When PbMnO(BO3) in Pnma is calculated with r2SCAN+U, the average Pb Bader charge is 1.42 e, the average Mn Bader charge is 1.87 e, the average B Bader charge is 2.40 e and the average O Bader charge is -1.42 e.

When CaMnAs2O7 in P21/c is calculated with r2SCAN+U, the average Ca Bader charge is 1.67 e, the average Mn Bader charge is 1.60 e, the average As Bader charge is 2.85 e and the average O Bader charge is -1.28 e.

We ran r2SCAN+rVV10 on CaTe2F10 in C2/c and found that its average Ca Bader charge is 1.75 e, its average Te Bader charge is 2.79 e and its average F Bader charge is -0.73 e.

When Tl3OsCl7 in Cm is calculated with r2SCAN+rVV10, the average Tl Bader charge is 0.76 e, the average Os Bader charge is 1.52 e and the average Cl Bader charge is -0.54 e.